Calculated properties

The reaction O-Ni(C5H5)* + N2H4 → O-Ni(NHNH2)* + CpH (co-reactant's ligand exchange; following O-H* + NiCp2 → O-Ni(C5H5)* + CpH; the grafted Ni is bonded to one O of the surface) on α-cristobalite SiO2(101) terminated by 4.9 non-geminal single silanol groups per nm² (1.63 nm² supercell) was studied in HSE06-D3(BJ)//r2SCAN+rVV10 (remark: r2SCAN+rVV10 missed its lab check on barriers), where its energy barrier measured from the adsorbed state equals 1.69 eV, its transition-state energy relative to the separated reactants equals 0.52 eV, its reverse barrier from the adsorbed products equals -0.05 eV and its energetic span of the reaction path, desorption included (largest rise from any state to a later one) equals 1.74 eV.